At the scalar-relativistic r2SCAN level, the sulfur–selenium neutral-atom pair in isolation (lowest electronic state found, positive if the Se end is positive) shows a dipole moment (1.1 Å apart) of 0.12 D, a dipole moment (1.2 Å apart) of 0.04 D, a dipole moment (1.3 Å apart) of 0.04 D, a dipole moment (1.4 Å apart) of 0.09 D, a dipole moment (1.5 Å apart) of 0.17 D and a dipole moment (1.6 Å apart) of 0.26 D.

At the scalar-relativistic r2SCAN level, the carbon–magnesium neutral-atom pair in isolation (lowest electronic state found, positive if the Mg end is positive) shows a dipole moment (1.3 Å apart) of 3.40 D, a dipole moment (1.4 Å apart) of 1.35 D, a dipole moment (1.5 Å apart) of 1.58 D, a dipole moment (1.6 Å apart) of 1.85 D, a dipole moment (1.8 Å apart) of 2.41 D and a dipole moment (2 Å apart) of 2.99 D.

According to PBE0-D3(BJ), gaseous P(nPr)3 has a dipole moment of 1.36 D, a HOMO energy of -6.13 eV, a calculated HOMO-LUMO gap of 5.91 eV, a zero-point energy of 747.1 kJ/mol, a standard entropy at 298 K of 489 J/(mol K) and a harmonic wavenumber of the strongest infrared band of 3116 cm-1.

At the scalar-relativistic r2SCAN level, the manganese–thallium neutral-atom pair in isolation (lowest electronic state found, positive if the Tl end is positive) shows a dipole moment (0.7 Å apart) of -1.32 D, a dipole moment (0.8 Å apart) of -1.02 D, a dipole moment (0.9 Å apart) of -0.92 D, a dipole moment (1 Å apart) of -1.29 D, a dipole moment (1.1 Å apart) of 0.76 D and a dipole moment (1.2 Å apart) of 0.05 D.

According to ωB97M-V without VV10//ωB97X-D3(BJ), gaseous BMe2I (name: iododimethylborane) has a dipole moment of 1.91 D.

At the ωB97M-V without VV10//ωB97X-D3(BJ) level, gaseous Al(SiCl3)Cl2 (name: dichloro(trichlorosilyl)aluminium) shows a dipole moment of 0.22 D.

According to scalar-relativistic r2SCAN, the palladium–hafnium neutral-atom pair in isolation (lowest electronic state found, positive if the Hf end is positive) has a dipole moment (0.35 Å apart) of 2.69 D, a dipole moment (0.4 Å apart) of -0.94 D, a dipole moment (0.45 Å apart) of -0.52 D, a dipole moment (0.5 Å apart) of 1.44 D, a dipole moment (0.6 Å apart) of 3.05 D and a dipole moment (0.7 Å apart) of 0.21 D.

At the PBE0-D3(BJ) level, gaseous [InMe2(SH)]2 shows a dipole moment of 0.02 D, a HOMO energy of -7.22 eV, a calculated HOMO-LUMO gap of 6.53 eV, a zero-point energy of 425.7 kJ/mol, a standard entropy at 298 K of 572 J/(mol K) and a harmonic wavenumber of the strongest infrared band of 735 cm-1.

According to scalar-relativistic r2SCAN, the helium–gold neutral-atom pair in isolation (lowest electronic state found, positive if the Au end is positive) has a dipole moment (0.35 Å apart) of -0.61 D, a dipole moment (0.4 Å apart) of -0.59 D, a dipole moment (0.45 Å apart) of -0.55 D, a dipole moment (0.5 Å apart) of -0.51 D, a dipole moment (0.6 Å apart) of -0.57 D and a dipole moment (0.7 Å apart) of -0.82 D.

At the PBE0-D3(BJ) level, gaseous Mo(iPr)Cl5 shows a dipole moment of 4.95 D, a HOMO energy of -7.66 eV, a calculated HOMO-LUMO gap of 2.82 eV, a zero-point energy of 263.5 kJ/mol, a standard entropy at 298 K of 483 J/(mol K) and a harmonic wavenumber of the strongest infrared band of 406 cm-1.

At the ωB97M-V without VV10//ωB97X-D3(BJ) level, gaseous AsHF2 (name: difluoroarsine) shows a dipole moment of 2.51 D.

At the PBE0-D3(BJ) level, gaseous Ti(SiH3)(NMe2)3 shows a dipole moment of 3.79 D, a HOMO energy of -6.25 eV, a calculated HOMO-LUMO gap of 5.43 eV, a zero-point energy of 707.0 kJ/mol, a standard entropy at 298 K of 568 J/(mol K) and a harmonic wavenumber of the strongest infrared band of 2984 cm-1.

According to PBE0-D3(BJ), gaseous SiCl3(NiPr2) has a dipole moment of 3.07 D, a HOMO energy of -7.00 eV, a calculated HOMO-LUMO gap of 6.67 eV, a zero-point energy of 529.9 kJ/mol, a standard entropy at 298 K of 505 J/(mol K) and a harmonic wavenumber of the strongest infrared band of 578 cm-1.

At the PBE0-D3(BJ) level, gaseous Ga(iBu)Cl2 shows a dipole moment of 3.47 D, a HOMO energy of -8.29 eV, a calculated HOMO-LUMO gap of 7.18 eV, a zero-point energy of 326.3 kJ/mol, a standard entropy at 298 K of 424 J/(mol K) and a harmonic wavenumber of the strongest infrared band of 420 cm-1.

According to PBE0-D3(BJ), gaseous AlCl3(py) (py: pyridine) has a dipole moment of 8.88 D, a HOMO energy of -8.25 eV, a calculated HOMO-LUMO gap of 5.63 eV, a zero-point energy of 254.1 kJ/mol, a standard entropy at 298 K of 439 J/(mol K) and a harmonic wavenumber of the strongest infrared band of 558 cm-1.

At the PBE0-D3(BJ) level, gaseous Zn(SH)2 shows a dipole moment of 0.92 D, a HOMO energy of -7.58 eV, a calculated HOMO-LUMO gap of 6.44 eV, a zero-point energy of 47.1 kJ/mol, a standard entropy at 298 K of 320 J/(mol K) and a harmonic wavenumber of the strongest infrared band of 475 cm-1.

According to ωB97X-D3(BJ), gaseous SiF3N(CH3)2 has a dipole moment of 2.97 D.

According to ωB97M-V without VV10//ωB97X-D3(BJ), gaseous CF2BrI (name: bromodifluoroiodomethane) has a dipole moment of 0.88 D.

According to PBE0-D3(BJ), gaseous InCl3(py) (py: pyridine) has a dipole moment of 8.59 D, a HOMO energy of -8.45 eV, a calculated HOMO-LUMO gap of 5.97 eV, a zero-point energy of 248.4 kJ/mol, a standard entropy at 298 K of 466 J/(mol K) and a harmonic wavenumber of the strongest infrared band of 367 cm-1.

According to PBE0-D3(BJ), gaseous TeH(NHtBu) has a dipole moment of 1.36 D, a HOMO energy of -6.20 eV, a calculated HOMO-LUMO gap of 5.33 eV, a zero-point energy of 380.1 kJ/mol, a standard entropy at 298 K of 386 J/(mol K) and a harmonic wavenumber of the strongest infrared band of 2060 cm-1.

At the ωB97M-V without VV10//ωB97X-D3(BJ) level, gaseous V(OH)4 (name: tetrahydroxovanadium) shows a dipole moment of 2.07 D.

At the PBE0-D3(BJ) level, gaseous Re(CO)4 shows a dipole moment of 2.75 D, a HOMO energy of -5.78 eV, a calculated HOMO-LUMO gap of 2.11 eV, a zero-point energy of 87.5 kJ/mol, a standard entropy at 298 K of 411 J/(mol K) and a harmonic wavenumber of the strongest infrared band of 2074 cm-1.

At the ωB97X-D3(BJ) level, gaseous Co(tmeda)(CH3O)Cl (tmeda: tetramethylethylenediamine) shows a dipole moment of 7.45 D.

At the ωB97M-V without VV10//ωB97X-D3(BJ) level, gaseous HNO (name: nitroxyl) shows a dipole moment of 1.68 D.

At the PBE0-D3(BJ) level, gaseous Te(SiH3)Cl shows a dipole moment of 2.00 D, a HOMO energy of -6.59 eV, a calculated HOMO-LUMO gap of 3.99 eV, a zero-point energy of 68.2 kJ/mol, a standard entropy at 298 K of 332 J/(mol K) and a harmonic wavenumber of the strongest infrared band of 863 cm-1.

At the PBE0-D3(BJ) level, gaseous Zn(C2H5)(hfac) (hfac: hexafluoroacetylacetonate) shows a dipole moment of 0.50 D, a HOMO energy of -7.63 eV, a calculated HOMO-LUMO gap of 4.70 eV, a zero-point energy of 346.5 kJ/mol and a standard entropy at 298 K of 561 J/(mol K).

At the PBE0-D3(BJ) level, gaseous PdBr shows a dipole moment of 4.63 D, a HOMO energy of -7.03 eV, a calculated HOMO-LUMO gap of 2.90 eV, a zero-point energy of 1.5 kJ/mol, a standard entropy at 298 K of 262 J/(mol K) and a harmonic wavenumber of the strongest infrared band of 259 cm-1.

At the PBE0-D3(BJ) level, gaseous [Ti(vinyl)4]2 shows a dipole moment of 2.93 D, a HOMO energy of -6.62 eV, a calculated HOMO-LUMO gap of 4.03 eV, a zero-point energy of 870.4 kJ/mol, a standard entropy at 298 K of 733 J/(mol K) and a harmonic wavenumber of the strongest infrared band of 447 cm-1.

According to ωB97M-V without VV10//ωB97X-D3(BJ), gaseous SiCl3(OH) (name: trichloro(hydroxy)silane) has a dipole moment of 1.56 D.

According to ωB97M-V without VV10//ωB97X-D3(BJ), gaseous GeMe3(NHMe) (name: trimethyl(methylamino)germane) has a dipole moment of 0.80 D.

At the ωB97M-V without VV10//ωB97X-D3(BJ) level, gaseous HfCl4(PMe3) (name: tetrachloro(trimethylphosphine)hafnium) shows a dipole moment of 6.50 D.

At the scalar-relativistic r2SCAN level, the zirconium–platinum neutral-atom pair in isolation (lowest electronic state found, positive if the Pt end is positive) shows a dipole moment (1.4 Å apart) of -0.20 D, a dipole moment (1.5 Å apart) of -0.43 D, a dipole moment (1.6 Å apart) of -0.65 D, a dipole moment (1.8 Å apart) of -1.17 D and a dipole moment (2 Å apart) of -1.91 D.